| Formula | Space group | System | Theory | Result |
|---|---|---|---|---|
| intermetallic V₃Pb | P6₃/mmc | +0.5% equibiaxial strain in (0001) | GGA-PBEsol | electronic density of states near the Fermi level (within about 0.2 eV) 1.328 states/eV per atom; strain energy Es 0.462 meV/atom; average in-plane stress (σxx + σyy)/2 (tensile > 0) 1.108 GPa |
| Al₂O₂Se | I4/mmm | - | GGA-PBE | atomic volume 13 A^3/atom |